Computed values

| compound | symmetry | functional | shear modulus G [GPa] | Young's modulus of elasticity [GPa] |
|---|---|---|---|---|
| MoPt₄ | Immm | DFT-r2SCAN | 115 | 303 |
| BiMnO3 | Pnma | r2SCAN+U | 61 | 161 |